Computed values

* amorphous indium gallium oxide with an atomic In:Ga ratio of 1:1, nearest metal to an H on metal at interstitial H (charge -1): r2SCAN ΔSCF (remark: not checked against measurements; a learned potential made the glass; without the cell's charged background, about 0.2 eV higher per unit of positive charge; some sites include a lasting rearrangement of the glass; most sites probably have a lower form) Ga 2p core-level shift (CLS) averaged over 20 Ga sites and referenced to the mean Ga binding energy in the defect-free film -0.31 eV, min. ΔBE(Ga 2p) (20 Ga sites, vs. mean Ga BE of the defect-free film) -0.65 eV, Ga 2p binding energy minus its mean over Ga atoms in the defect-free film, highest of 20 sites where the atom in question is Ga 0.12 eV, Ga 2p core-level binding energy shift relative to the Ga average in the defect-free film, averaged over the 7 sites bonded to 3 O and 1 H -0.19 eV, Ga 2p core-level binding energy shift relative to the Ga average in the defect-free film, averaged over the 12 sites bonded to 4 O and 1 H -0.36 eV, In 3d core-level shift (CLS) averaged over 12 In sites and referenced to the mean In binding energy in the defect-free film -0.24 eV
* amorphous oxide with a metal composition of In:Ga:Zn = 1:4:1, Ga atom (neighbours O at 1.83, 1.85, 1.85 and 1.95 Å; nearest metal Ga at 3.07 Å), non-defective cell, melt-quench realization 7: r2SCAN ΔSCF (remark: not checked against measurements; a learned potential made the glass) EB(Ga 2p) − ⟨EB(Ga 2p, defect-free film)⟩ 0.37 eV
* coherent epitaxial film of Al0.25Ga0.75N on the (0001) surface of GaN, Ga atom (bonded to 1 H at 1.67 Å and 3 N at 1.92 to 1.93 Å; bonded to the added H; 0.9 Å into the GaN from the interface at the Ga face (0001) of GaN) at an N vacancy with added H (charge 0; 0.9 Å into the GaN from the interface at the Ga face (0001) of GaN) in a stack: HSE06 ΔSCF (remark: atoms' shifts narrowly missed their lab check; one small model of the interface; the alloy is an ordered stand-in) Ga 2p BE shift (reference: mean line position inside defect-free GaN) 0.39 eV
* Ga2O3 (amorphous), Ga atom (neighbours O at 1.86, 1.87 and 1.88 Å; H at 1.62 Å; nearest metal Ga at 3.03 Å; 1.62 Å from the defect) at an O vacancy holding two H (charge +2; as one H on metal and a hydroxyl; the missing O was bonded to 3 Ga; nearest metals Ga at 1.7 Å, Ga at 2.1 Å, Ga at 2.9 Å, Ga at 3.3 Å and Ga at 3.4 Å): HSE06 ΔSCF on r2SCAN geometries (remark: not checked against measurements; a learned potential made the glass; without the cell's charged background, about 0.2 eV higher per unit of positive charge) EB(Ga 2p) − ⟨EB(Ga 2p, defect-free film)⟩ 0.52 eV
* amorphous gallium zinc oxide with an atomic Ga:Zn ratio of 5:1, Ga atom (neighbours O at 1.87, 1.94, 1.95 and 1.97 Å; H at 1.74 Å; nearest metal Ga at 2.94 Å; 1.74 Å from the defect) at an O vacancy holding one H (charge +1; as H on metal; the missing O was bonded to 3 Ga; nearest metals Ga at 1.8 Å, Ga at 1.8 Å, Ga at 2.0 Å, Zn at 2.9 Å and Ga at 3.0 Å): LAK ΔSCF on r2SCAN geometries (remark: not checked against measurements; a learned potential made the glass; without the cell's charged background, about 0.2 eV higher per unit of positive charge) EB(Ga 2p) − ⟨EB(Ga 2p, defect-free film)⟩ 0.11 eV
* amorphous In-Ga oxide (In:Ga = 1:5), Ga atom (neighbours O at 1.83, 1.83 and 1.88 Å; H at 1.52 Å; nearest metal Ga at 2.78 Å; 1.52 Å from the defect) at interstitial H (charge -1; as H on metal; nearest metals Ga at 1.5 Å, In at 2.3 Å, Ga at 2.3 Å, Ga at 3.5 Å and Ga at 3.5 Å): HSE06 ΔSCF on r2SCAN geometries (remark: not checked against measurements; a learned potential made the glass; usually not the lowest form at this charge; includes a lasting rearrangement of the glass; without the cell's charged background, about 0.2 eV higher per unit of positive charge) EB(Ga 2p) − ⟨EB(Ga 2p, defect-free film)⟩ 0.05 eV
* amorphous gallium zinc oxide with an atomic Ga:Zn ratio of 1:2, Ga atom (with a share of the trapped electrons; neighbours O at 1.89, 1.93 and 1.94 Å; nearest metal Zn at 2.47 Å; 1.49 Å from the defect) at an O vacancy (charge 0; the missing O was bonded to 1 Ga and 2 Zn; nearest metals Ga at 1.5 Å, Zn at 1.5 Å, Zn at 2.1 Å, Ga at 3.2 Å and Zn at 3.4 Å): HSE06 ΔSCF on r2SCAN geometries (remark: not checked against measurements; a learned potential made the glass) EB(Ga 2p) − ⟨EB(Ga 2p, defect-free film)⟩ -0.10 eV